{"compound": "3R-AgScO₂", "method": "r2SCAN", "highest phonon frequency [cm-1]": 689, "highest longitudinal phonon frequency at gamma [cm-1]": 689, "mean phonon frequency [cm-1]": 313, "Debye temperature of the mean phonon frequency [K]": 601, "widest phonon gap [cm-1]": 0, "zero point energy [meV/atom]": 58.2}
{"compound": "ZnIn2SnO6", "space_group": "R3", "method": "r2SCAN", "highest phonon frequency [cm-1]": 653, "highest longitudinal phonon frequency at gamma [cm-1]": 651, "mean phonon frequency [cm-1]": 334, "Debye temperature of the mean phonon frequency [K]": 641, "widest phonon gap [cm-1]": 13, "zero point energy [meV/atom]": 62.1}
{"compound": "Ba2CrSbO6", "space_group": "Fm-3m", "method": "r2SCAN+U", "highest phonon frequency [cm-1]": 744, "mean phonon frequency [cm-1]": 312, "Debye temperature of the mean phonon frequency [K]": 599, "widest phonon gap [cm-1]": 99, "zero point energy [meV/atom]": 58.1, "isochoric specific heat at 298 K [J/(g K)]": 0.372}
{"compound": "Cl12 N1 Sc7", "space_group": "R3̄, #148", "method": "r2SCAN", "remark": "has imaginary modes; may be too low, without LO-TO splitting", "highest phonon frequency [cm-1]": 485}
{"compound": "Ga2 Mg1 Te4", "space_group": "R3̄m, #166", "method": "r2SCAN+rVV10", "remark": "may be too low, without LO-TO splitting", "highest phonon frequency [cm-1]": 271}
{"compound": "Ag2 Cu1 Sb1 Se4", "space_group": "I4̄2m, #121", "method": "r2SCAN+rVV10", "remark": "may be too low, without LO-TO splitting", "highest phonon frequency [cm-1]": 224}
{"compound": "Bi1 Ga2 In1 S6", "space_group": "C2/c, #15", "method": "r2SCAN", "highest phonon frequency [cm-1]": 397, "highest longitudinal phonon frequency at gamma [cm-1]": 397, "mean phonon frequency [cm-1]": 193, "Debye temperature of the mean phonon frequency [K]": 369, "widest phonon gap [cm-1]": 9, "zero point energy [meV/atom]": 35.8}
{"compound": "Co1 La2 Mn1 O6", "space_group": "R3̄, #148", "method": "r2SCAN+U", "highest phonon frequency [cm-1]": 669, "mean phonon frequency [cm-1]": 317, "Debye temperature of the mean phonon frequency [K]": 607, "widest phonon gap [cm-1]": 15, "zero point energy [meV/atom]": 58.9, "isochoric specific heat at 298 K [J/(g K)]": 0.411}